Q: What does r2SCAN+rVV10 give for orthorhombic CdSiAsP in I2$_{1}$2$_{1}$2$_{1}$, #24 (remark: doubtful: it includes the strain energy of another functional's geometry)?
A: The formation energy is -0.2 eV per atom.

Task: estimate the PBEsol+D3(BJ) result for triclinic Na$_{2}$TlBiIBr$_{5}$ in P1, #1 (remark: doubtful: it includes the strain energy of another functional's geometry).
Answer: formation energy -1.3 eV per atom